the learned potential PET-OMATPES, at its own relaxed structure and not DFT's run on Sn2Pd3Ni3As in P-62m finished: volume in a learned potential, at its own relaxed structure = 15.01 Å³ per atom, formation energy in a learned potential, at its own relaxed structures = -0.318 eV per atom, energy above rivals in a learned potential, at its own relaxed structures = 51 meV per atom
r2SCAN+rVV10 run on FeReP in Pnma finished: width of the hyperbolic range of photon energy = 0.00 eV, chroma C* = 4, lightness L* = 81, redness a* = -1, yellowness b* = 4, share of sunlight that a flat surface absorbs = 42 %
PBEsol run on Sc2Ir3AuZn2 in P4/mmm finished: net moment = 0.00 μB/atom
HSE06 run on KNO3 in R3m finished: computed band gap = 5.18 eV
r2SCAN+rVV10 run on Th2CuTe6 in Pm finished: ratio of the highest to the middle plasma frequency = 16.4
r2SCAN run on SnTb3LiTe3 in Pm-3m, temperature: 300 finished: Seebeck coefficient without doping at 300 K on which both models of scattering agree = -7 μV/K
r2SCAN+rVV10 run on In2CaTe3I2 in P3m1 finished: mean electron mass = 0.60 m_e
r2SCAN+rVV10 run on Pt3Hg2CaO6 in P-3m1 finished: width of the hyperbolic range of photon energy = 0.00 eV, chroma C* = 9, lightness L* = 58, redness a* = 9, yellowness b* = -1, share of sunlight that a flat surface absorbs = 68 %
HSE06 run on KF in Fm-3m finished: computed least direct gap = 8.26 eV; vs experiment: band gap = 11.0 eV
r2SCAN run on GaRh3La2 in R-3m finished: density = 9.53 g/cm³, energy above competing phases = -22 meV/atom, cohesive energy = 5.37 eV/atom, states at Fermi level = 0.38 per eV per atom
r2SCAN+rVV10 run on Na2O2 (sodium peroxide) in P63/mmc finished: energy of formation = -1.22 eV/atom; vs experiment: Na2O2 (P-62m): formation enthalpy = -521 kJ/mol
r2SCAN+rVV10 run on GeI2 (germanium diiodide) in P63mc finished: static permittivity = 39.7